Simulation summary

At the r2SCAN level, NaCdF3 (Pnma) shows a cell volume per atom of 13.9 Å³ per atom.